compound; symmetry; case; theory; remark; result
monoclinic Ga2O3; -; Mg–Hf complex (Mg_Ga–Hf_Ga), q = 0, 6-fold coordinated Ga site, host Ga–O bond lengths 1.94–2.07 Å; DFT-r2SCAN; -; "Bader charge of O (one atom 1.3 Å from the defect's centre) -1.33 e; Bader charge of O (one atom 1.5 Å from the defect's centre) -1.36 e; Bader charge of O (one atom 2.4 Å from the defect's centre) -1.34 e; Bader charge of O (one atom 2.5 Å from the defect's centre) -1.35 e; Bader charge of O (mean over 2 atoms 2.6 Å from the defect's centre) -1.33 e; Bader charge of Ga (one atom 2.8 Å from the defect's centre) 2.00 e"
tetragonal Ta4N5; I4/m, #87; Cr impurity, rich limits from the elemental reference phases or the onset of spontaneous vacancy formation, neglecting secondary compound phases; DFT-r2SCAN; "not checked against measurements; this route is in doubt"; "equilibrium activation energy of diffusion as an interstitial, from its most stable site (Ta-rich) 4.51 eV; equilibrium activation energy of diffusion as an interstitial, from its most stable site (N-rich) 6.47 eV"
bare Cu(111); -; "band of the antisymmetric Si-C stretch of CH3 bonded to Si (mixed with the rock of CH3 bonded to Si; 2 modes per cell) at the reacting site after the step SiMe3(NMe2) → SiMe3* + NMe2*, 0.9 nm² cell"; r²SCAN+rVV10; the product may have lower forms; "mean length of the stretching bonds 1.894 Å; Cartesian force constant between the bond's two atoms (along the bond) 12.5 eV/Å²; share of the named motion in the band 73 %"
Sn6/Ir(111); -; minimum-energy surface-parallel geometry; r²SCAN+rVV10; -; "shortest Sn-Sn distance within the cluster 3.07 Å; shortest distance to a surface Ir atom 2.61 Å; net Bader charge on the cluster 3.14 e; net Hirshfeld spin moment on the cluster 0.0 μB; adhesion energy against the free cluster frozen in this shape (positive if bound) 19.60 eV"
AlGaSSe2 monolayer (α-In2Se3 type, Se-Al-S-Ga-Se bottom to top); -; the polar form is the one with its fourfold metal below, in a form with one fourfold metal, as in the polar form, but sheared, on its own relaxed lattice; DFT-r2SCAN; "not checked against measurements; the polar form is unstable"; energy relative to the polar form -9.75 meV per 5-atom cell
Zr(C2H5)Br3/D0_23-ZrAl3(110) (Al-terminated); -; -; rev-vdW-DF2; -; "net Bader charge on the adsorbate -1.41 e; work function change on adsorption (one adsorbate per 1.47 nm²) -0.04 eV; highest harmonic wavenumber of the adsorbate 2997 cm-1"
aqueous [Bi(NH3)3(H2O)5]³⁺; -; distorted dodecahedral, singlet; B3LYP-D4/C-PCM with no outer waters; -; "O-H bond length of the most positive H 0.971 Å; zero-point energy 615.0 kJ/mol; coordination number of Bi 8"
reaction Rh(CH3C(O)CHC(CH2)O)(acac)2* → Rh(acac)2* + CH3C(O)CHC(CH2)O* on Rh(111) precovered with 23.5 B per nm²; -; 1.57 nm² cell, acac: acetylacetonate; harmonic transition-state theory on rev-vdW-DF2; "this method missed its lab check on clean surfaces' barriers; the surface itself rearranges; the layer rearranges into a lower form than its reference; the layer has a lower arrangement that the search missed; counts from the reactant's rearranged layer; the search may have missed a lower arrangement of the layer"; "log10 of the forward rate constant in s⁻¹ (200 °C) 8.9; log10 of the forward rate constant in s⁻¹ (300 °C) 9.7; log10 of the forward rate constant in s⁻¹ (400 °C) 10.4"
reaction H2* + I* → HI* + H* on Al/Cu-terminated θ-CuAl2(101); -; -; rev-vdW-DF2; -; "H-H distance in the transition state (breaking bond) 1.26 Å; H-I distance in the transition state (forming bond) 1.77 Å; magnitude of the transition state's imaginary frequency (rigid slab) 362 cm-1; net Bader charge on the adsorbate in the transition state -0.64 e; zero-point correction to the forward barrier -0.06 eV"
gaseous Ru(NH2)3; -; name: triamidoruthenium; binary-encounter-Bethe (BEB) theory on G0W0 levels//ωB97X-D3(BJ); not checked against measurements; "total electron-impact ionization cross section at 8 eV 0.00207 Å²; total electron-impact ionization cross section at 10 eV 0.831 Å²; total electron-impact ionization cross section at 12 eV 2.26 Å²; total electron-impact ionization cross section at 15 eV 4.35 Å²; total electron-impact ionization cross section at 20 eV 7.79 Å²; total electron-impact ionization cross section at 30 eV 12.2 Å²"
the 180° domain wall on (11-20) in R3c LiTaO3; -; the Y wall, at +3% biaxial strain across the polar axis; DFT-PBEsol; -; wall width 2ξ of a tanh profile 2.9 Å
sapphire (Al2O3); -; vacancy–Ga complex (V_Al–Ga_Al), charge 0, spin 3/2, about C1 symmetry, nucleus: O with 4 Al at 1.86 to 2.07 Å, 4.82 Å from the atom with the most spin; r²SCAN on HSE06 geometries; "a state with opposed spins is lower; the ground state is unsure; in a test radical the isotropic part was over 25% off the all-electron value"; "isotropic ¹⁷O hyperfine coupling a -12.6 MHz; axial ¹⁷O hyperfine coupling b (A∥ = a + 2b) -8.37 MHz"
amorphous phase of InGaZnO4 (3 K/ps quench); -; "Ga atom (bonded to 4 O; 3.69 Å from the defect) at an O vacancy with one H 2.2 Å away (charge -1; as H on metal; the missing O was bonded to 2 Ga and 1 Zn; the metals nearest to the vacant site are Ga at 1.6 Å, Ga at 1.6 Å, Zn at 2.1 Å, Ga at 3.2 Å and Zn at 3.4 Å)"; DFT-r2SCAN; "not checked against measurements; a learned potential made the glass; metals trap two of the electrons, and in HSE06 such forms are almost never as stable as charge +1; without the cell's charged background, about 0.2 eV higher per unit of positive charge; with the core hole its sign may differ"; "initial-state Ga 1s binding-energy shift (relative to its element's mean in the defect-free film) -0.09 eV; initial-state Ga 1s binding-energy shift (relative to the same atom without the defect) -0.02 eV"
orthorhombic Al6Re; Cmcm, #63; Al-rich by 0.2 at.%; r²SCAN + dilute-defect thermodynamics; this method missed its lab check on diffusion in compounds; "effective activation energy at 300 °C of diffusion by the Al vacancy, formation plus migration (along a) 2.24 eV; effective activation energy at 300 °C of diffusion by the Al interstitial, formation plus migration (along a) 1.76 eV"
the reaction NbI5* → NbI4* + I* on Si-terminated NbSi2(10-12) precovered with 13.7 Si per nm²; -; 1.53 nm² cell; r²SCAN+rVV10//rev-vdW-DF2; "the same calculation in rev-vdW-DF2 missed its lab check on clean surfaces' barriers; the surface itself rearranges; the layer has a lower arrangement that the search missed; the barrier may be too high, as the path starts above the reactants' lowest state; no saddle was found on the path"; energy of the proposed path's top above the adsorbed reactant 0.59 eV
monoclinic ZrO2; P21/c; Mg on Zr's site next to a vacancy of O, charge +1, spin 1/2, on the O site with 3 Zr at a mean 2.09 Å, about C1 symmetry, nucleus: Zr with 7 O at 2.04 to 2.28 Å, 4.64 Å from the atom with the most spin; DD-PBE0 on HSE06 geometries; "this charge is never the stable one; the isotropic part is numerically unsure by about 3 MHz; the isotropic part lacks core polarization"; isotropic ⁹¹Zr hyperfine coupling a -2.88 MHz
the transition state of the gas-phase ligand exchange ScCl3 + SiF4 → ScCl2F + SiClF3; -; singlet path; ωB97X-D3(BJ); -; "magnitude of the imaginary frequency 87 cm-1; total Hirshfeld charge on the first reactant's atoms 0.11 e"
Si monovacancy on the Si termination of ThSi2-type LaSi2(101); -; most stable of the surface-atom displacements tried in the original surface cell; DFT-r2SCAN; "not checked against measurements; this form of the face wouldn't be stable in equilibrium"; "Vineyard attempt frequency (along [010]) 1.8 THz; magnitude of the saddle's imaginary frequency (along [010]) 1.1 THz"
the reaction CH3CH* → CH3* + CH* on Mo/Si-terminated tetragonal MoSi2(110); -; -; rev-vdW-DF2; -; "C-C distance in the transition state (breaking bond) 2.04 Å; magnitude of the transition state's imaginary frequency (rigid slab) 567 cm-1; net Bader charge on the adsorbate in the transition state -1.53 e; zero-point correction to the forward barrier -0.05 eV"
δ-ZnCl2(100); -; reaction Zn(tfac)2* → Zn vacancy + Zn(tfac)2(g) (tfac = trifluoroacetylacetonate) at a top Zn atom (originally bonded to 4 Cl), 1.82 nm² cell; RPBE//r²SCAN+rVV10; "not checked against measurements; a state may be metastable"; desorption energy of the etch product -0.82 eV
the reaction H2O* → OH* + H* on Ru(10-15) precovered with 1.2 dmpd per nm²; -; 1.69 nm² cell, dmpd: 2,4-dimethylpentadienyl; RPBE//rev-vdW-DF2; -; "activation barrier from the adsorbed reactant 0.78 eV; reverse activation barrier from the separately adsorbed products 1.51 eV"
Ge-Si bond oxidation by H2O2 + NH3 in water (SiGe, cluster model GeH2(OH)-SiH3); -; 3 extra waters included explicitly, relative to the preassociated etchant at 1 M, multistep oxidation path; r²SCAN-D4/SMD//B3LYP-D4; "this method missed its lab check; the change with temperature is unreliable; ωB97M-V's barriers for Ge and SiGe are far above those from measured etch rates"; log10 of the Eyring rate per bond in s⁻¹ (80 °C, 1 mol/L of preassociated etchant) 4.6
amorphous In-Ga-Zn oxide (In:Ga:Zn = 1:2:1); -; "O atom (neighbours Ga at 1.87 Å (which has 4 O), Ga at 1.92 Å (3 O), Zn at 2.02 Å (4 O), In at 2.31 Å (6 O); 3.04 Å from the defect) at interstitial H (charge -1; as H on metal; nearest metals Ga at 1.5 Å, Zn at 2.3 Å, Ga at 3.1 Å, Ga at 3.2 Å and Ga at 3.2 Å)"; r²SCAN ΔSCF; "not checked against measurements; a learned potential made the glass; usually not the lowest form at this charge; without the cell's charged background, about 0.2 eV higher per unit of positive charge"; core-level O 1s binding-energy shift (relative to its element's mean in the defect-free film) 0.75 eV
α-cristobalite SiO2(101) with 4.9 single silanols per nm²; -; band of the symmetric C-H stretch of CH3 bonded to Si (3 modes per cell) at the reacting site before the step O-SiMe3* + GaMe3 → O-GaMe2* + SiMe4 (earlier: SiMe3(NMe2) binds at O-H and loses NMe2 as HNMe2), 1.6 nm² cell; rev-vdW-DF2; not checked against measurements; infrared intensity (per cell, field normal to the surface) 2.5 km/mol